Rh2PtCuAl4 (R-3m)
functional: HISS
elastic tensor component C33: 353.3 GPa
elastic tensor component C44: 64.88 GPa
Poisson's ratio νH in the Hill approximation: 0.320
polycrystalline longitudinal elastic wave velocity vl: 5.834 km s⁻¹
transverse sound velocity vt of the polycrystalline aggregate: 3.001 km s⁻¹
Debye temperature derived from elastic moduli: 422.6 K

ZnCd4S2Se3 (R3m), biaxially strained by +2% in the (0001) plane
functional: hybrid DFT (HSE06)
remark: without LO-TO splitting
maximum zone-center phonon frequency (no LO-TO splitting): 291 cm^-1

CaCu2Sn2 (C2/m), -1% axial strain in the [001] direction
functional: MACE-MPA-0 (machine-learned potential)
average volume per atom: 22 Å³ per atom

Y2Zn2AsSbO2 (P4mm)
functional: hybrid DFT (HSE06)
calculated energy band gap: 1.2 eV

ScPt2Ni (Cmmm)
functional: hybrid DFT (HSE06)
net spin moment: 0.2 μB/atom

AgAuSn4 (P4/mmm)
functional: DFT-LDA
E_form: 0.0 eV per atom

Mn3Ag3O4 (R-3m)
functional: hybrid DFT (HSE06)
remark: not the ground state
E_form: -0.6 eV per atom

CsTlIn2Cl4 (P2/m)
functional: vdW-DF2
E_form: -1.6 eV per atom

Ta4Nb3 (I4/mmm)
functional: DFT (r2SCAN)
bulk modulus B: 191 GPa

Y2Ge2O7 (C2/m), under biaxial strain of +2% in the (001) plane, other dimensions fixed
functional: DFT (PBEsol)
remark: doubtful: two programs disagree under PBEsol
softest optical mode frequency at q = 0 (negative if unstable): 46.39 cm^-1

Li3AgBr3I (Cm)
functional: r2SCAN+SOC
E_form: -1.4 eV per atom

cubic CaFeO3 (Pm-3m), in the unit cell of SrFeO3
functional: PBEsol+SOC
net spin moment: 0.7 μB/atom

InS (Pnnm), biaxially strained by +0.5% in the (001) plane
functional: B1WC
calculated energy band gap: 2.2 eV
expt.: unstrained InS (β, orthorhombic, Pnnm): band gap 2.07 eV (indirect)

AgV4GaC2 (P-6m2)
functional: hybrid DFT (HSE06)
average volume per atom: 12 Å³ per atom

Pt3In (Cmmm)
functional: r2SCAN+SOC
N(E) within ~0.2 eV of EF: 0.453 states/eV per atom
⟨vF⟩: 4.374 10⁵ m/s

SrPb3O4 (I4mm)
functional: hybrid DFT (HSE06)
a-axis lattice constant: 5.779 angstrom
unit cell dimension c: 10.38 angstrom
density ρ: 7.409 g cm⁻³
average nearest-neighbor distance ⟨dNN⟩: 2.309 angstrom

MgIrZn2 (P4/mmm)
functional: DFT (r2SCAN)
remark: without LO-TO splitting
maximum zone-center phonon frequency (no LO-TO splitting): 320 cm^-1

In3AlAs2Sb2 (Cmm2)
functional: BEEF-vdW
G_VRH: 22.43 GPa
VRH-averaged elastic modulus E: 57.21 GPa
Poisson's ratio νH in the Hill approximation: 0.275
Vickers hardness predicted by an empirical model: 3.386 GPa
polycrystalline longitudinal elastic wave velocity vl: 3.812 km s⁻¹
transverse sound velocity vt of the polycrystalline aggregate: 2.123 km s⁻¹

ScIn3O6 (P-6m2)
functional: hybrid DFT (HSE06)
E_form: -2.1 eV per atom

V2MnIr3 (P4/mmm)
functional: hybrid DFT (HSE06)
net spin moment: 1.3 μB/atom

LaScOTe2 (P4/nmm)
functional: DFT (PBEsol)
E_form: -2.1 eV per atom

BeAg2TiO4 (I-42m)
functional: DFT (r2SCAN)
E_form: -1.9 eV per atom

NbPdSi (I4mm)
functional: DFT (r2SCAN)
E_form: -0.4 eV per atom

In2GaAl2Sb5 (I-4m2)
functional: SevenNet-l3i5 (machine-learned potential)
E_form: -0.1 eV per atom

Cs2AlF5 (P4/mmm)
functional: PET-MAD-S 1.6 (machine-learned potential)
remark: without LO-TO splitting
maximum zone-center phonon frequency (no LO-TO splitting): 617 cm^-1

InGa3AsSb3 (P3m1)
functional: PET-MAD-S 1.6 (machine-learned potential)
remark: without LO-TO splitting
maximum zone-center phonon frequency (no LO-TO splitting): 250 cm^-1

In2S3 (R-3c), +1% biaxial strain in the (10-10) plane
functional: PET-MAD-S 1.6+D3(BJ) (machine-learned potential)
E_strain: 1.612 meV per atom
average in-plane stress (tensile positive): 1.162 GPa

Pb3SnSSe3 (Cm)
functional: optB86b-vdW
calculated energy band gap: 0.4 eV

Sr2BiInS5 (Cmc2_1)
functional: SG4
harmonic average of the effective mass of holes over crystal directions: 0.659 m₀

MgZn2SSe2 (Cm)
functional: HSEsol
calculated minimum vertical band gap: 2.816 eV

Ag4Cd2Si2Se7S (Pm)
functional: sX-LDA
remark: doubtful: it includes the strain energy of another functional's geometry
ΔE_mix vs. Pmn21 Ag2CdSiS4 and Pmn21 Ag2CdSiSe4: -0.928 meV per atom

Cu2SiS3 (Cmc2_1)
functional: PBE0-1/3
softest optical mode frequency at q = 0 (negative if unstable): 64.87 cm^-1